Computed values

The neutral H interstitial in tetragonal Ni3Cu4 in No. 139 (simulation box of 35 atoms) was studied in BEEF-vdW, where its density of states within about 0.4 eV of the Fermi level equals 0.929 states/eV per atom, its spin polarisation near the Fermi level equals -19.16 %, its net spin moment of the cell equals 2.979 μB and its largest spin moment on one atom equals 0.363 μB. Within r2SCAN+SOC, monoclinic Ti2HfMoC4 in No. 12 is found to have a calculated band gap of 0.00 eV. A two-dimensional structure of monoclinic Sc2BiSbTe6 in No. 8 (1 monolayer) was studied in PET-OMAD-S+D3(BJ) (machine-learned potential), where its cleavage energy equals 0.67 J/m². Within r2SCAN, neutral antisite Ir on the Zn sublattice in monoclinic SrIrZnO5 in No. 15 (32 atoms per supercell, pure elements as reference) (remark: doubtful) is found to have a formation energy of 2.74 eV.